First-principles data

[ωB97X-D3(BJ)] gaseous GeMe3(OMe)⁺, doublet, cation of: methoxytrimethylgermane: Ge partial atomic charge (Hirshfeld) = 0.54 e, net charge on each methyl ligand from Hirshfeld population analysis = 0.04 e, q_Hirshfeld(OMe) = 0.37 e, Hirshfeld spin population ρ_spin(Ge) = 0.01, Hirshfeld spin population per CH3 ligand = 0.02, Hirshfeld spin population of the methoxide ligand = 0.93
[scalar-relativistic r2SCAN] two-atom system of uncharged Cd and Sn in free space, lowest electronic state found: energy difference ΔE between the second-lowest and lowest electronic configurations found at a separation of 2.2 Å = 0.99 eV, energy difference ΔE between the second-lowest and lowest electronic configurations found at a separation of 2.6 Å = 0.85 eV
[r2SCAN-D4//ωB97X-D3(BJ)] gas-phase ion-pair formation e⁻ + Mo(O)EtCl → MoEtCl⁺ + O⁻ + e⁻ (remark: not checked against measurements; a ground state's spin is unsure): minimum energy thermochemically required for the reaction at 0 K = 12.43 eV
[DD-RSH-CAM] γ-InSe (R3m), Ge_Se center, on the 3a site with 3 In neighbours at a mean 2.65 Å (remark: a charge may not be stable): (-2/-1) thermodynamic transition level above the valence band edge = 1.24 eV, (-2/-1) thermodynamic transition level below the conduction band edge = 0.21 eV
[DD-RSH-CAM] sinoite (Si₂ON₂), Moᵢ center (remark: a lower state may be missing; less sure for a partly filled d or f shell; the carriers may be the host's own; a charge may not be stable; the host's gap may be too wide; this method missed its lab check): (-4/-3) thermodynamic transition level above the valence band edge = 7.71 eV, (-4/-3) thermodynamic transition level below the conduction band edge = 0.40 eV
[RPBE//r2SCAN+rVV10] clean amorphous Al₂O₃ surface, reaction Al(acac)3* + 3 H* (on O) → Al vacancy holding 3 H + Al(acac)3(g) at a top Al atom (originally bonded to 3 O), 1.11 nm² cell (remark: not checked against measurements; crowded by its periodic images; one patch of a glass that a learned potential made): desorption energy of the volatile etch product = -0.53 eV
[rev-vdW-DF2] the reaction SiCl2OH* → SiClOH* + Cl* on Ru/Si-terminated CsCl-type RuSi(110) (remark: not checked against measurements): Δ_rE for separately adsorbed species = 0.41 eV
[r2SCAN+rVV10] isolated slab with 5 metal-atom layers built from bulk antipolar Pbca ZrO₂ in the (211) orientation, indexed on a 10.1 × 5.3 × 5.1 Å cell, at -1.5% biaxial strain, bare (remark: the same calculation in HSE06 missed its lab check; the k-mesh can miss a band edge): E_vac − E_VBM(bulk) averaged over both surfaces = 7.54 eV
[rev-vdW-DF2] adsorbed Ir(CH₂CCH₂)(CO)₃ on Ir(111) (remark: some starts fell apart, so it may be short-lived): Bader net charge Q_ads = -0.41 e, work function change upon adsorption at one adsorbate per 1.61 nm² = 0.00 eV, highest harmonic vibrational frequency of the adsorbate = 3018 cm^-1
[transition-state theory on r2SCAN+rVV10] clean (110) facet of W, reaction MoCl5 → MoCl4* + Cl* at a full inhibitor layer of 3-hexyne (bound by hexyne → C6H9* + ½ H2; 3.4 per nm²), 1.48 nm² cell, gas at 10 Pa (remark: not checked against measurements; each molecule is taken to wait as the bound ion; from a constrained structure, not a true saddle; the adsorbed precursor is ionized, so this holds only at about one per cell; the inhibitors move aside, over an unknown barrier; the product can fall back, so it assumes a further step that takes 1 s; the top may be a constrained point on the way into the layer; with estimated vibrations): log10(net TOF / s⁻¹) at 250 °C, without competing reactions = -12.8, log10(net TOF / s⁻¹) at 400 °C, without competing reactions = -12.3, log10(net TOF / s⁻¹) at 550 °C, without competing reactions = -12.6
[rev-vdW-DF2] SiI₃N(CH₃)₂* dissociation into SiI₂N(CH₃)₂* and I* on the Si-terminated C49-TiSi₂(021) surface (a < c < b) (remark: not checked against measurements): Δ_rE for separately adsorbed species = -1.66 eV
[harmonic transition-state theory on optB88-vdW//rev-vdW-DF2] HCOOH* dissociation into HCO* and OH* on Ru(101̄5) (remark: the same calculation in rev-vdW-DF2 missed its lab check on barriers): log10 k_fwd (s⁻¹) at 200 °C = 9.5, log10 k_fwd (s⁻¹) at 300 °C = 10.2, log10 k_fwd (s⁻¹) at 400 °C = 10.7, log10 of the site-normalized backward rate constant in s⁻¹ at unit coverages, 300 °C = 0.8, log10 of the reactive sticking probability at 300 °C = 0.0